compound  system  theory  remark  E$_{TS}$ − E(lowest state of the molecule beside the bond) [eV]
a-Na$_{2}$Si$_{2}$O$_{5}$  reaction Na-O + H2 → Na-H + H-O of one molecule with one Na-O bond, at one 2.24 Å bond picked as typical, with the attacked Na bonded to 5 O, and the leaving O to 1 Si and 3 Na at angles of 86°, 116° and 120° to the bond  PBE0-D3(BJ) on r2SCAN+rVV10 geometries  barely checked against measurements; a learned potential made the glass; other bonds change too; probably about 0.2 eV too low, to judge by coupled cluster on molecules; the search is unsure in glasses with a metal; the attacked bond doesn't fully break  0.80